Computed values

Crystal; Case; Method; Remark; Result
rutile O2Sn; N(O)-Zn(Sn) associate, charge -2, spin 1/2, about C2v symmetry, nucleus: Zn with 1 N at 2.06 Å and 5 O at 2.06 to 2.14 Å, part of the defect, 2.06 Å from the atom with the most spin; DD-PBE0 on HSE06 geometries; the sign means little, as η is near 1; quadrupole coupling eQVzz/h of ⁶⁷Zn 15.3 MHz
OZn; Ag(Zn)-Mg(Zn) associate, charge +1, spin 1, about C1 symmetry, nucleus: Zn with 4 O at 1.95 to 2.01 Å, 3.41 Å from the atom with the most spin; HSE06 hybrid DFT; -; "quadrupole coupling eQVzz/h of ⁶⁷Zn 11.5 MHz; field-gradient asymmetry η 0.28; net spin on the atom (in its Voronoi cell) 0.004 electrons; net s spin on the atom (in its PAW sphere) -0.003 electrons; net p spin on the atom (in its PAW sphere) -0.002 electrons; net d spin on the atom (in its PAW sphere) 0.010 electrons"